First-principles data

crystal; case; functional; remark; relaxation energy (charge +1, from the geometry of charge 0) [eV]; Huang Rhys factor (charge +1, from the geometry of charge 0); effective phonon energy (charge +1, along the +1/0 configuration coordinate) [meV]; relaxation energy (charge 0, from the geometry of charge +1) [eV]; Huang Rhys factor (charge 0, from the geometry of charge +1); effective phonon energy (charge 0, along the +1/0 configuration coordinate) [meV]
4H-carborundum; Ti-vacancy pair (Ti_Si–V_C), on the hexagonal site of C and the quasi-cubic site of Si, net spin 1 μB at charge +1 and 0 μB at charge 0; DD-r²SCAN; "the spin is unsure; a lower electronic state was found; such values missed their lab check"; 0.46; 9.6; 43; 0.46; 9.0; 45